DFT results

formula; space group; system; functional; remark; surface formation energy [J m-2]
(131)-oriented orthorhombic TiTa3Si2 surface; No. 65; -; r2SCAN; -; 2.6
(110)-oriented orthorhombic GaAl2N3 surface; No. 36; -; r2SCAN; -; 2.2
(100)-oriented inverse Heusler Mn2NiAl surface; -; -; r2SCAN; -; 1.9
(001)-oriented tetragonal Hf2Bi2N surface; No. 139; -; vdW-DF-cx; -; 0.2
BN; P63mc; (10-10) surface; r2SCAN+rVV10; -; 2.9
(100)-oriented monoclinic NaGdAg3Ir3(SO4)8 surface; No. 5; -; r2SCAN; perhaps lowered by a distortion; 0.5
La2Cu2Te; R-3m; (0001) surface; r2SCAN; -; 0.8
(021)-oriented monoclinic lanthanum orthovanadate surface; -; -; r2SCAN; -; 0.7
(150)-oriented orthorhombic CuMg4O5 surface; No. 58; -; r2SCAN+U; -; 1.0
(01-1)-oriented triclinic Na3SbO surface; No. 1; -; r2SCAN; -; 0.3
(010)-oriented monoclinic Ti9N7 surface; No. 12; -; r2SCAN; -; 1.6
(110)-oriented orthorhombic TlBa4In3O10 surface; No. 28; -; r2SCAN; -; 1.0
(100)-oriented monoclinic Cu3O4 surface; No. 12; -; r2SCAN+U+rVV10; -; 0.8
(100)-oriented defect chalcopyrite cadmium aluminum sulfide surface; No. 82; -; r2SCAN; -; 0.7
(010)-oriented triclinic LiCrF6 surface; No. 2; -; r2SCAN+U+rVV10; -; 0.2
(201)-oriented tetragonal Fe2PdCu surface; No. 99; -; r2SCAN; -; 2.0
(210)-oriented tetragonal Zr3As surface; No. 86; -; r2SCAN; -; 1.8
(120)-oriented orthorhombic Cu3MoAsSe3 surface; No. 28; -; r2SCAN; may be polar; 0.6
(001)-oriented tetragonal KSc2ThTe2 surface; No. 123; -; r2SCAN; -; 0.3
LaCuSb2; P4/nmm; (102) surface; r2SCAN; -; 0.7
(001)-oriented tetragonal Ba2GaIrO2 surface; No. 129; -; r2SCAN; -; 0.5
(102)-oriented orthorhombic MgAl2Te4 surface; No. 39; -; r2SCAN+rVV10; may be polar; 0.5
(0001)-oriented rhombohedral Na2La2Cd4As2Se3S2 surface; No. 160; -; r2SCAN; -; 0.4
chalcopyrite CuAlS2; I-42d; (101) surface; r2SCAN+rVV10; -; 0.8